DFT results

| crystal | space group | method | remark | direct-transition absorption onset at α = 1 × 10⁴ cm⁻¹ [eV] | calculated absorption onset relative to the band gap [eV] | direct-transition absorption onset at α = 10 × 10⁴ cm⁻¹ [eV] | direct contribution to the absorption coefficient at 589 nm [per μm] | photovoltaic efficiency limit of a 0.5 μm film from direct optical transitions [%] |
|---|---|---|---|---|---|---|---|---|
| Rb₃Nb₃O₆(BO₃)₂ | P31m | r2SCAN shifted to the HSE06 gap | - | 4.60 | 0.54 | 4.88 | 0.00 | 0.0 |
| CsLiPuBr₅ | C2/c | r2SCAN+rVV10 shifted to the HSE06 gap | - | 3.42 | 0.11 | 6.03 | 0.00 | 1.1 |
| Ca₂AlTaO₆ | C2/m | r2SCAN shifted to the HSE06 gap | - | 5.93 | 0.41 | 6.20 | 0.00 | 0.0 |
| K6U5O15(AsO4)2 | P21/c | r2SCAN shifted to the HSE06 gap | - | 3.88 | 0.07 | 4.62 | 0.00 | 0.1 |
| CuNiF₄ | Pc | r2SCAN+U shifted to the HSE06 gap | - | 4.54 | 0.11 | 5.29 | 0.00 | 0.0 |
| Rb₂BaP₄O₁₂ | I4̄ | r2SCAN shifted to the HSE06 gap | - | 8.30 | 0.90 | 8.90 | 0.00 | 0.0 |
| C3H5Cl3MnN2 | C2/c | r2SCAN+rVV10 shifted to the HSE06 gap | - | 4.84 | 0.37 | 6.46 | 0.00 | 0.0 |
| Ba3TeO6 | R-3 | r2SCAN shifted to the HSE06 gap | - | 5.77 | 0.57 | 6.34 | 0.00 | 0.0 |
| GdHIBr | P6₃mc | r2SCAN+rVV10 shifted to the HSE06 gap | - | 4.29 | 0.17 | 4.89 | 0.00 | 0.0 |
| Sr4BiO(PO4)3 | P21/m | r2SCAN shifted to the HSE06 gap | - | 5.69 | 0.16 | 5.76 | 0.00 | 0.0 |
| C5H4BaN2O5 | P-1 | r2SCAN+rVV10 shifted to the HSE06 gap | - | 4.89 | 0.00 | 4.90 | 0.00 | 0.0 |
| Tl2AgAl3F12 | R-3m | r2SCAN shifted to the HSE06 gap | - | 6.33 | 0.69 | 7.34 | 0.00 | 0.0 |
| Ba₄NiRe₂O₁₂ | R3̄m | r2SCAN+U shifted to the HSE06 gap | - | 3.53 | 0.14 | 3.65 | 0.00 | 1.2 |
| AcNpTiO6 | P312 | r2SCAN shifted to the HSE06 gap | - | 3.04 | 0.10 | 3.05 | 0.00 | 3.8 |
| C₁₇H₁₆N₄O₂ | P1̄ | r2SCAN+rVV10 shifted to the HSE06 gap | - | 5.20 | 0.32 | 5.35 | 0.00 | 0.0 |
| Co₃Fe(PO₄)₄ | Pm | r2SCAN+U shifted to the HSE06 gap | - | 2.87 | 0.04 | 3.10 | 0.00 | 6.0 |
| K₅Mo₄O₁₄F | C2/c | r2SCAN shifted to the HSE06 gap | - | 5.38 | 0.11 | 5.52 | 0.00 | 0.0 |
| KFe(NO₃)(PO₄) | P1̄ | r2SCAN+U shifted to the HSE06 gap | - | 4.02 | 0.07 | 4.38 | 0.00 | 0.0 |
| C₁₀H₂₈Cl₄P₄Si | P1̄ | r2SCAN+rVV10 shifted to the HSE06 gap | - | 4.71 | 0.18 | 5.74 | 0.00 | 0.0 |
| Fe₂OF₂ | C2/c | r2SCAN+U shifted to the HSE06 gap | - | 3.90 | 1.17 | 5.21 | 0.00 | 0.8 |
| Cs3Pm2DySe6 | C2/m | r2SCAN+rVV10 shifted to the HSE06 gap | 4f levels left out | 3.18 | 0.63 | 3.29 | 0.00 | 2.4 |
| Mg₃Mn₄O₇ | Immm | r2SCAN+U shifted to the HSE06 gap | - | 4.10 | 0.78 | 4.93 | 0.00 | 0.1 |
| C₁₆H₆O₈Zn₂ | C2/c | r2SCAN+rVV10 shifted to the HSE06 gap | - | 4.01 | 0.04 | 4.06 | 0.00 | 0.0 |
| Rb₂(H₃PO₄)(SeO₄) | Pc | r2SCAN shifted to the HSE06 gap | - | 7.09 | 0.67 | 7.61 | 0.00 | 0.0 |